Simulation summary

compound & space group & case & functional & result \\
\hline
K2TlCo8Te8 & P4/mmm & - & r2SCAN meta-GGA & cell volume per atom 26.1 A^3/atom \\
TaW & Cmmm & (010) surface & r2SCAN meta-GGA & surface energy 3.14 J m⁻² \\
(0001)-oriented LiZrSe2 surface & P-3m1 & - & r2SCAN meta-GGA & work function 2.06 eV \\
BeAlTiO3(BO3) & R3 & temperature: 300 & r2SCAN+U & phonon thermal conductivity κph in the direction where it is highest, from the Boltzmann equation with r2SCAN+U at 300 K 16.57 W m⁻¹ K⁻¹; orientation-averaged κph at 300 K with all elements monoisotopic (Boltzmann transport, r2SCAN with a Hubbard U correction) 15.81 W m⁻¹ K⁻¹; Γ_4ph/Γ_total of heat-carrying phonons at 300 K (r2SCAN+U, BTE) 2.9 %; phonon mean free path at 50% cumulative lattice thermal conductivity at 300 K (BTE, r2SCAN+U) 42.9 nm; BTE-calculated LTC along the a axis at 300 K using r2SCAN+U 16.57 W m⁻¹ K⁻¹; b-axis κL at 300 K from the phonon BTE with r2SCAN+U 16.57 W m⁻¹ K⁻¹ \\
CdSnI6 & R3 & - & G₀W₀@r2SCAN & onset of fast impact ionization (II) by conduction electrons in one-shot GW 7.6 eV; G0W0 onset of fast hole-initiated impact ionisation 2.4 eV; G0W0 electron lifetime at 15 eV above the CBM 0.85 fs; one-shot GW band gap adopted for the impact-ionization rate calculation 2.11 eV \\
(031)-oriented Mg3Ga2Sb2TeSe2 surface & Imm2 & - & r2SCAN+rVV10 & surface energy 0.69 J m⁻² \\
CuAu3Ga2Al2Te8 & P2 & - & r2SCAN+rVV10 & r2SCAN Boltzmann-transport lattice thermal conductivity κl along the best-conducting direction at 300 K 0.92 W m⁻¹ K⁻¹ \\
Y2ThRu6 & R-3m & - & r2SCAN meta-GGA & cell volume per atom 18.0 A^3/atom \\